Simulation summary

Formula	Space group	Case	Theory	Remark	E_vac − E_VBM [eV]	experimental value
monoclinic O₇Ti₂V₂(0 1 0)	#12	4.3 Å film	r²SCAN	-	4.4	-
trigonal Ba₂S₃Sr(101̄0)	#164	7.6 Å film	SCAN	-	5.0	-
orthorhombic strontium selenate(0 0 1)	#63	11.3 Å film	HSEsol	-	8.5	-
tetragonal Br₇Mn₂Rb₃(0 0 1)	#139	13.6 Å film	HISS	not the ground state	6.0	-
InGaNAs	R3m	(11-20) surface, 3.7 Å film	LDA	-	5.4	-
monoclinic BiSe₃Sn(0 1 0)	#11	4.0 Å film	r²SCAN+D3(BJ)+SOC	-	4.8	-
orthorhombic CKNS(0 1 0)	-	16.4 Å film	PBEsol	-	6.0	-
rutile-type silicon dioxide(1 0 0)	-	8.4 Å film	PBEsol	-	8.7	SiO2 (amorphous): ionisation energy = 9.4 eV
Zr2TiSn2Se10	C2/m	sheet, 2 layers	rVV10	-	5.8	-
tetragonal GaNi₂SbZr₂(1 1 0)	#122	10.5 Å film	TASK	-	3.5	-
monoclinic I₃RbZn(0 0 1)	#12	11.7 Å film	PBEsol	-	5.8	-
tetragonal lithium orthoniobate(1 0 0)	#139	10.2 Å film	r²SCAN+D3(BJ)	-	6.4	-
monoclinic BaNb₂O₈Sn(1 0 0)	#12	9.0 Å film	r²SCAN+rVV10	-	6.3	-
tetragonal B₂PbSe₄(1 0 0)	#97	7.4 Å film	r²SCAN+rVV10	-	5.8	-
monoclinic Ba₂CI₂N₂(0 1 0)	#12	11.9 Å film	r²SCAN	doubtful: the cells may differ in a second way, such as a distortion that only some of them made, so their differences needn't come from the stated change	5.0	-
KCd2Zn2As3	R-3m	(11-20) surface, 4.2 Å film	r²SCAN	-	4.3	-
hexagonal HIOSr(112̄0)	#186	4.2 Å film	r²SCAN+D4	-	6.3	-
tetragonal PtSi₂Zr₂(1 0 0)	#127	6.3 Å film	r²SCAN	-	3.8	-
orthorhombic InNOZn(1 0 0)	#29	11.7 Å film	HSE06	-	5.9	-
orthorhombic BGa₂N₃(1 0 0)	#44	7.4 Å film	r²SCAN	-	5.5	-
AuCoF₆	-	2D sheet	r²SCAN	-	8.7	-
tetragonal FO₃ScSr₂(1 0 0)	#129	4.0 Å film	PBEsol	-	4.7	-
monoclinic Cd₂K₂O₄Sr(0 1 0)	#12	7.4 Å film	HISS	-	5.1	-
AlBN2	Pc	(010) surface, 5.6 Å film	r²SCAN	-	5.1	-
PbO2	-	(110) film, about 9 Å thick, with S for the outermost O	PBEsol	-	6.6	-
monoclinic Bi₂SSb₄Te₈	#8	2D sheet, 2 layers	HSEsol+SOC	-	5.1	-
monoclinic Mg₂O₄Zr(0 1 0)	#12	5.0 Å film	optB86b-vdW	-	4.0	-
S₂Se₃TeZr₃	-	2D sheet	HSE12	-	5.8	-
tetragonal Cl₆K₂LiSc(1 0 0)	#87	10.3 Å film	r²SCAN+rVV10	-	7.2	-
Mg2Pb3S3Se2	R-3m	(11-20) surface, 8.0 Å film	EV93	-	4.7	-
YI3	R-3	sheet, 1 layer	SCAN+rVV10	-	6.8	-
trigonal Mg₅P₄Sr(112̄0)	#164	4.2 Å film	r²SCAN	-	4.5	-